Simulation summary

formula  space group  system  method  remark  calculated smallest direct gap [eV]
LiLa2O3H  Immm  (010) surface, 9.3 Å film  BLYP+D3  -  2.062
Sc2GeTe  R3m  (11-20) surface, 5.9 Å film  HSE06  doubtful  0.486
LaYO3  R-3  (10-11) surface, 9.8 Å film  SG4  -  3.065
In3Al2P3As2  Imm2  -  SCAN+rVV10  -  1.152